Simulation summary

DFT (r2SCAN) run on amorphous InGaZnO4 (cooled at 270 K/ps), Zn atom (bonded to 4 O; 2.45 Å from the defect) at an O vacancy holding one H (charge +1; as H on metal; the missing O was bonded to 1 In, 1 Ga and 2 Zn; nearest metals Ga at 1.9 Å, In at 2.2 Å, Zn at 2.3 Å, Zn at 2.5 Å and Zn at 3.6 Å) (remark: not checked against measurements; a learned potential made the glass; includes a lasting rearrangement of the glass; without the cell's charged background, about 0.2 eV higher per unit of positive charge; with the core hole its sign may differ) finished: initial-state Zn 1s core-level binding energy shift relative to the Zn average in the defect-free film = -0.27 eV, Zn 1s BE shift (initial state only, same atom, defective minus pristine) = -0.21 eV